Simulation summary

[HISS] an O vacancy with added 2 H near the interface of orthorhombic HfO2(100) on amorphous SiO2, 0.7 Å into the orthorhombic HfO2 from interface 1 (remark: one site in one model; a lower state of another sort isn't counted; not checked against measurements): passivation energy gain relative to 2 free H atoms (positive = bound), for charge +2 both with and without the added atoms = 5.39 eV, binding energy (positive if bound) relative to 2 free H atoms (Fermi level at mid-gap of orthorhombic HfO2) = 5.39 eV